First-principles data

compound  symmetry  system  theory  calculated band gap [eV]
KLiAgVTe4  I-4  on the lattice of KNaLiVTe4  SCAN+rVV10  0.0